First-principles data

At the DFT-r2SCAN level, a Zn atom (neighbours O at 1.90, 1.96, 1.98 and 2.05 Å; nearest metal Zn at 3.07 Å; 2.46 Å from the defect) at interstitial H (charge +1; as a hydroxyl; nearest metals Zn at 2.5 Å, Zn at 2.5 Å, In at 2.8 Å, Zn at 3.4 Å and In at 3.5 Å) in amorphous InGaZnO4 with a low mass density of 5.53 g cm⁻³ (remark: such values missed their lab check; a learned potential made the glass) shows a quadrupole coupling C_Q of ⁶⁷Zn of -18.6 MHz and a field-gradient asymmetry η of 0.18.